Computed values

Task: estimate the r2SCAN+U result for BiIrMnO₆ in P4₂nm, no. 102.
Answer: vibrational free energy (50 K) 61 meV/atom, vibrational free energy (100 K) 59 meV/atom, vibrational free energy (200 K) 49 meV/atom, vibrational free energy (298 K) 31 meV/atom, vibrational free energy (600 K) -61 meV/atom and vibrational free energy (1000 K) -239 meV/atom

Task: estimate the r2SCAN+rVV10 result for InK₃P₂ in Ibam, no. 72.
Answer: vibrational free energy (50 K) 25 meV/atom, vibrational free energy (100 K) 20 meV/atom, vibrational free energy (200 K) -4 meV/atom, vibrational free energy (298 K) -39 meV/atom, vibrational free energy (600 K) -190 meV/atom and vibrational free energy (1000 K) -449 meV/atom

Task: estimate the r2SCAN+rVV10 result for I₂Te₂Th in C2/m, no. 12.
Answer: vibrational free energy (50 K) 14 meV/atom, vibrational free energy (100 K) 5 meV/atom, vibrational free energy (200 K) -29 meV/atom, vibrational free energy (298 K) -75 meV/atom, vibrational free energy (600 K) -262 meV/atom and vibrational free energy (1000 K) -568 meV/atom

Q: What does r2SCAN+U give for Ag2NiInF8 in P2/m?
A: The vibrational free energy (50 K) is 41 meV/atom, the vibrational free energy (100 K) is 38 meV/atom, the vibrational free energy (200 K) is 21 meV/atom, the vibrational free energy (298 K) is -5 meV/atom, the vibrational free energy (600 K) is -126 meV/atom and the vibrational free energy (1000 K) is -345 meV/atom.

Q: What does r2SCAN meta-GGA give for V3SiC in Cmcm?
A: The vibrational free energy (50 K) is 66 meV/atom, the vibrational free energy (100 K) is 65 meV/atom, the vibrational free energy (200 K) is 58 meV/atom, the vibrational free energy (298 K) is 43 meV/atom, the vibrational free energy (600 K) is -38 meV/atom and the vibrational free energy (1000 K) is -201 meV/atom.

Q: What does r2SCAN meta-GGA give for Ba₂CuO₆Os in I4/mmm, no. 139?
A: The vibrational free energy (50 K) is 49 meV/atom, the vibrational free energy (100 K) is 47 meV/atom, the vibrational free energy (200 K) is 33 meV/atom, the vibrational free energy (298 K) is 10 meV/atom, the vibrational free energy (600 K) is -98 meV/atom and the vibrational free energy (1000 K) is -300 meV/atom.

Task: estimate the r2SCAN meta-GGA result for P₃RbZn₄ in P4/mmm, no. 123.
Answer: vibrational free energy (50 K) 30 meV/atom, vibrational free energy (100 K) 25 meV/atom, vibrational free energy (200 K) 3 meV/atom, vibrational free energy (298 K) -30 meV/atom, vibrational free energy (600 K) -172 meV/atom and vibrational free energy (1000 K) -420 meV/atom

Task: estimate the r2SCAN meta-GGA result for LiAlCl4 in P21/c.
Answer: vibrational free energy (50 K) 38 meV/atom, vibrational free energy (100 K) 33 meV/atom, vibrational free energy (200 K) 13 meV/atom, vibrational free energy (298 K) -17 meV/atom, vibrational free energy (600 K) -151 meV/atom and vibrational free energy (1000 K) -386 meV/atom

Task: estimate the r2SCAN meta-GGA result for strontium metaborate in P2₁/c, no. 14.
Answer: vibrational free energy (50 K) 109 meV/atom, vibrational free energy (100 K) 108 meV/atom, vibrational free energy (200 K) 102 meV/atom, vibrational free energy (298 K) 92 meV/atom, vibrational free energy (600 K) 33 meV/atom and vibrational free energy (1000 K) -94 meV/atom

Q: What does r2SCAN meta-GGA give for O₇Pd₂Y₂ in Fd-3m, no. 227?
A: The vibrational free energy (50 K) is 70 meV/atom, the vibrational free energy (100 K) is 69 meV/atom, the vibrational free energy (200 K) is 61 meV/atom, the vibrational free energy (298 K) is 47 meV/atom, the vibrational free energy (600 K) is -32 meV/atom and the vibrational free energy (1000 K) is -193 meV/atom.

Task: estimate the r2SCAN+U result for NaTl2MoF6 in Fm-3m.
Answer: vibrational free energy (50 K) 34 meV/atom, vibrational free energy (100 K) 28 meV/atom, vibrational free energy (200 K) 4 meV/atom, vibrational free energy (298 K) -30 meV/atom, vibrational free energy (600 K) -176 meV/atom and vibrational free energy (1000 K) -427 meV/atom

Q: What does r2SCAN+rVV10 give for titanium(IV) fluoride in Pnma, no. 62?
A: The vibrational free energy (50 K) is 58 meV/atom, the vibrational free energy (100 K) is 55 meV/atom, the vibrational free energy (200 K) is 42 meV/atom, the vibrational free energy (298 K) is 21 meV/atom, the vibrational free energy (600 K) is -82 meV/atom and the vibrational free energy (1000 K) is -274 meV/atom.

Task: estimate the r2SCAN meta-GGA result for GaGeHSr in P3m1, no. 156.
Answer: vibrational free energy (50 K) 65 meV/atom, vibrational free energy (100 K) 62 meV/atom, vibrational free energy (200 K) 45 meV/atom, vibrational free energy (298 K) 20 meV/atom, vibrational free energy (600 K) -94 meV/atom and vibrational free energy (1000 K) -299 meV/atom

Task: estimate the r2SCAN+rVV10 result for Ba₂InSe₅Tm in Cmc2₁, no. 36.
Answer: vibrational free energy (50 K) 21 meV/atom, vibrational free energy (100 K) 14 meV/atom, vibrational free energy (200 K) -12 meV/atom, vibrational free energy (298 K) -51 meV/atom, vibrational free energy (600 K) -213 meV/atom and vibrational free energy (1000 K) -487 meV/atom

Task: estimate the r2SCAN+rVV10 result for bismuth disulfide in C2/m, no. 12.
Answer: vibrational free energy (50 K) 30 meV/atom, vibrational free energy (100 K) 24 meV/atom, vibrational free energy (200 K) 1 meV/atom, vibrational free energy (298 K) -32 meV/atom, vibrational free energy (600 K) -178 meV/atom and vibrational free energy (1000 K) -430 meV/atom

Task: estimate the r2SCAN meta-GGA result for CuErPbSe₃ in Pnma, no. 62.
Answer: vibrational free energy (50 K) 19 meV/atom, vibrational free energy (100 K) 11 meV/atom, vibrational free energy (200 K) -18 meV/atom, vibrational free energy (298 K) -59 meV/atom, vibrational free energy (600 K) -228 meV/atom and vibrational free energy (1000 K) -513 meV/atom